Within DFT-HSE06, defect complex of an oxygen vacancy and an added fluorine atom near the a-SiO2/a-InGaZnO4 heterointerface (0.3 Å into the amorphous SiO2 from interface 1) (remark: one site in one model; a nearby site is lower; a lower state of another sort isn't counted; not checked against measurements) is found to have an Eb(F) referenced to F interstitial 3.8 Å inside a-SiO2, bound > 0, EF = EV of a-InGaZnO4 of 3.34 eV.